[DFT (r2SCAN)] Co5CuAl4 [P4/mmm]: elastic modulus C13 = 127.2 GPa, elastic modulus C33 = 264.9 GPa, elastic modulus C44 = 155.0 GPa, max. atomic spin moment m_s = 1.113 Bohr magnetons, isotropic Poisson ratio (VRH) = 0.303
[MACE-MPA-0 (machine-learned potential)] NaBa2Fe2N3 [C2/c]: formation energy = -0.37 eV per atom
[DFT-LDA] Au3NbSe3Te [R3m]: directionally averaged hole effective mass (harmonic mean) = 0.340 m₀
[DFT-LDA] Zr4CoPt3Ge4 [Pm]: density of states within about 0.4 eV of the Fermi energy = 0.531 states/eV per atom
[DFT-LDA] Zr2VNi3 [R-3m]: density of states within about 0.2 eV of the Fermi energy = 1.275 states/eV per atom
[DFT (PBEsol)] Li2HCl [R-3m], +2% biaxial strain in the (0001) plane (remark: without LO-TO splitting): ω_max(Γ) = 736 cm^-1
[DFT (PBEsol)] Zr4NO [I41md], uniaxially strained by -3% along [001]: energy relative to the unstrained structure = 14.10 meV/atom, uniaxial tensile stress (negative in compression) = -9.589 GPa
[PET-OMat-S (machine-learned potential)] In2Ga3Sb5 [Cm]: Debye temperature from elastic wave velocities = 212.6 K
[PET-OMat-S (machine-learned potential)] W4Ru2CoCu [Amm2]: K_0 = 256 GPa
[DFT (PBEsol)] Sr2ZrNbO6 [Fm-3m]: mean atomic volume = 13.5 Å³ per atom
[hybrid DFT (HSE06)] AuVF6 [R-3]: computed energy band gap = 1.41 eV
[r2SCAN+rVV10] ZrPt3Se6Te2 [P3m1]: unit-cell parameter a = 3.824 Å, c-axis lattice parameter = 22.18 Å, calculated density = 8.313 g/cm3, mean nearest-neighbour (NN) spacing = 2.603 Å
[PET-OMat-S (machine-learned potential)] Ta3SnSi [Cmmm]: lowest optical phonon frequency at Γ (imaginary shown as negative) = 66.83 cm^-1
[hybrid DFT (HSE06)] Ag2HfTeO6 [R3]: computed energy band gap = 2.49 eV
[PET-OMat-S (machine-learned potential)] Nb3VMoC5 [Cm]: K_0 = 284 GPa
[hybrid DFT (HSE06)] Be3CdS4 [P-43m], at the lattice parameters of Be3ZnS4: computed energy band gap = 4.04 eV
[DFT (r2SCAN)] In2O3 [Cmc21]: calculated density = 4.764 g/cm3, mean nearest-neighbour (NN) spacing = 2.011 Å, unit-cell parameter a = 11.16 Å, unit-cell parameter b = 6.232 Å, c-axis lattice parameter = 5.565 Å, avg. NN distance at the In site (4 neighbors) = 2.052 Å; vs measured: In2O3 (bixbyite, Ia-3): density 7.12 g/cm³ (theoretical density from X-ray cell)
[LMBJ] Ba2PbUO6 [Fm-3m]: computed energy band gap = 0.95 eV
[SevenNet-l3i5 (machine-learned potential)] Ru2RhNi2Ti5 [R-3m]: lowest optical phonon frequency at Γ (imaginary shown as negative) = 62.99 cm^-1
[DFT (PBEsol)] AgLiWO4 [I-4]: K_0 = 39 GPa
[vdW-DF-C09] CsRb3S2 [P-4m2]: mean atomic volume = 38.4 Å³ per atom
[DSH] MoS2 [P-6m2], pressure: 2 GPa: absorption edge at α = 10 μm⁻¹ = 2.310 eV, R at 589 nm = 38.52 %, n(589 nm) = 4.270, k (589 nm) = 0.096, n(193 nm) = 2.182, k (193 nm) = 2.780; vs measured: MoS2 (hexagonal, P63/mmc) at ambient pressure: refractive index 4.7 (at 589 nm, single value for anisotropic crystal)
[Tersoff (force field)] Ge3Si [P21/m], ε_biax = -2% in the (001) plane: mean atomic volume = 21.3 Å³ per atom
[PET-OMat-S (machine-learned potential)] NbRuO4 [Cmmm]: arithmetic mean of the Voigt and Reuss shear moduli = 79.19 GPa, Hill-averaged Young's modulus = 211.7 GPa, isotropic Poisson ratio (VRH) = 0.336, longitudinal wave speed c_L in a polycrystal = 7.206 km/s, transverse sound velocity v_t of the polycrystalline aggregate = 3.578 km/s, Debye temperature from elastic wave velocities = 529.0 K